Within DD-RSH-CAM, interstitial F in B-Nb2O5 (C2/c) is found to have a distance between F and its nearest neighbor Nb in the -1 charge state of 2.01 Å.